Cl substituting for Ru at the Σ5 (310)[001] symmetric tilt grain boundary in RuAl with the CsCl structure, substituted for Ru where the boundary is most open, one solute atom per 0.84 nm² of grain boundary
functional: r2SCAN meta-GGA
remark: not checked against measurements
segregation energy from a substitutional site in bulk RuAl (negative if bound): -1.83 eV